Calculations on the Pd2AsTe(11-20) surface [P-6m2] (t_film = 9.9 Å) with DFT-PBEsol (remark: doubtful) yield a mean density of states in a window of roughly ±0.2 eV centred on E_F of 0.506 states/eV per atom.

With hybrid DFT (HSE06), we obtain for In2GaP2Sb [Cm] a min. internuclear distance of 2.368 angstrom.

Calculations on neutral hydrogen in an interstitial position (H_i) in CaAu6Zn6 [P6/mmm] (cell size N_atoms = 39) with hybrid DFT (HSE06) yield a mean density of states in a window of roughly ±0.4 eV centred on E_F of 0.271 states/eV per atom.

Calculations on the Ru2AlP(100) surface [Cmcm] (t_film = 6.1 Å) with DFT (r2SCAN) (remark: doubtful) yield a mean density of states in a window of roughly ±0.2 eV centred on E_F of 0.607 states/eV per atom.

With PET-OMat-S (machine-learned potential), we obtain for La2YNi [P4mm] (remark: without LO-TO splitting) a top zone-centre optical mode of 134 cm^-1.

Calculations on a neutral gallium vacancy defect (Vac_Ga) in Sc2ZrGaN [P4/mmm] (40-atom host supercell, chemical potentials taken from the elemental phases) with DFT-PBEsol yield a formation enthalpy of 4.00 eV.

With vdW-DF-cx, we obtain for a selenium-on-nitrogen substitution (Se_N) in silver tetracyanoborate [P-43m] (1-in-16 replacement) a net spin magnetization integrated over the cell of 1 μB and a largest local magnetic moment (spin contribution) of 0.524 μB.

Calculations on an iridium-on-osmium substitution (Ir_Os) in UOs3B2 [P6/mmm] (dopant: Ir, 16.7%) with hybrid DFT (HSE06) yield a mean density of states in a window of roughly ±0.4 eV centred on E_F of 0.324 states/eV per atom, a spin polarization ratio near the Fermi energy of 30.04 %, a net spin magnetization integrated over the cell of 2.863 μB and a largest local magnetic moment (spin contribution) of 1.747 μB.

Calculations on the Ba6CaMg(100) surface [I4/mmm] (t_film = 9.5 Å) with DFT-PBEsol yield a mean density of states in a window of roughly ±0.2 eV centred on E_F of 1.700 states/eV per atom.

Calculations on a neutral cesium vacancy defect (Vac_Cs) in CsLaSTe [R3m] (cell size N_atoms = 28) with DFT (r2SCAN) (remark: doubtful: the moment doesn't fit the electron count, so bands are partly filled on this k-mesh) yield a net spin magnetization integrated over the cell of 0.554 μB and a largest local magnetic moment (spin contribution) of 0.072 μB.

With DFT (r2SCAN), we obtain for the Fe3Al2Ge(10-10) surface [P6_3/mmc] (t_film = 4.2 Å) a ⟨d_NN⟩ of 2.462 angstrom, a distance between the top and bottom atomic planes of the slab of 2.774 angstrom and a min. internuclear distance of 2.326 angstrom.

Calculations on a tungsten-on-titanium substitution (W_Ti) (10-fold site) in Ti3Co5 [Cmmm] (1-in-12 replacement) with DFT-PBEsol yield a mean density of states in a window of roughly ±0.4 eV centred on E_F of 0.757 states/eV per atom, a net spin magnetization integrated over the cell of 0.000 μB and a largest local magnetic moment (spin contribution) of 0.000 μB.